Computed values

We ran r2SCAN on monoclinic Pt2YB2 (space group C2/c) and found that its V_zz(Y) is 7.33 ×10²¹ V/m², its Y quadrupolar asymmetry parameter η_Q is 0.30, its V_zz(B) is 0.99 ×10²¹ V/m², its B quadrupolar asymmetry parameter η_Q is 0.50, its B NQCC (absolute value) is 0.971 MHz and its highest B NQR frequency is 0.505 MHz.

We ran r2SCAN on tetragonal Cu3YBa2O6 (space group P4/mmm) and found that its bulk/shear modulus ratio is 2.22, its compressional wave velocity is 5.25 km s⁻¹, its shear sound velocity is 2.78 km s⁻¹, its mean sound speed is 3.11 km s⁻¹, its θ_D is 379 K and its theoretical minimum κ_L is 1.0 W/(m K).

We ran r2SCAN on orthorhombic cesium dinitramide (space group Pca2_1) and found that its n-type DOS effective mass is 22 m0, its conduction band effective density of states N_c at 300 K is 2.6e+21 cm⁻³, its energy difference between the first and second conduction bands is 0.00 eV, its effective mass of a hole (m*_h) is 36 m0, its hole density-of-states effective mass is 19 m0 and its N_v at 300 K is 2e+21 cm⁻³.

When trigonal Ga2Pt2Rh (space group P-3m1) is calculated with r2SCAN, the ρ × λ (worst axis) is 25.0 ×10⁻¹⁶ Ω m².

We ran r2SCAN on hexagonal hafnium (space group P6_3/mmc) and found that its formation energy from the elements is 0.07 eV per atom.

We ran r2SCAN with spin–orbit coupling on rhombohedral Ag3K3Sb2 (space group R-3m) and found that its SOC-induced valence-band spin splitting is 0.00 meV, its valence-band spin-splitting coefficient α is 0.00 eV Å, its SOC-induced conduction-band spin splitting is 0.00 meV and its SOC-induced spin-splitting parameter α (conduction band) is 0.00 eV Å.

When orthorhombic RuGdGe (space group Pnma) is calculated with r2SCAN, the stiffness coefficient c44 is 59.0 GPa, the stiffness coefficient c55 is 46.8 GPa and the stiffness coefficient c66 is 69.3 GPa.

When orthorhombic Cr2CeIO8 (space group Cmmm) is calculated with r2SCAN, the Fermi-level DOS projected onto Ce 5d orbitals (per eV per Ce atom) is 0.047, the Fermi-level DOS projected onto Ce 4f orbitals (per eV per Ce atom) is 0.13, the Fermi-level DOS projected onto Cr 3d orbitals (per eV per Cr atom) is 0.13, the Fermi-level DOS projected onto I 5p orbitals (per eV per I atom) is 0.010 and the Fermi-level DOS projected onto O 2p orbitals (per eV per O atom) is 0.13.

We ran r2SCAN on SrLaMg6 (space group Amm2) and found that its nearest-neighbour spacing d(Mg–Mg) is 3.12 Å, its shortest La–Mg distance is 3.42 Å and its shortest Sr–Mg distance is 3.47 Å.

When triclinic MnMg2AsO6 (space group P1) is calculated with HSE06, the size of the largest magnetic moment inside any manganese atomic sphere is 3.31 μ_B.

When tetragonal Ga2AuAgTe4 (space group I-4) is calculated with r2SCAN+rVV10 shifted to the HSE06 gap, the calculated energy difference ΔE (absorption onset minus band gap) is 0.15 eV, the E_onset (direct absorption, α = 10/μm) is 1.89 eV, the optical absorption coefficient for vertical transitions at a wavelength of 589 nm is 21 per μm and the limiting efficiency of a 0.5-micrometre-thick solar cell based on the direct absorption spectrum is 22.5 %.

We ran r2SCAN on monoclinic Tb3PmS6 (space group P2_1/m) and found that its hole mass 2° off [10−1] is 0.35 m0, its hole effective mass along the b axis is 1.5 m0 and its hole mass 4° off [101] is 2.0 m0.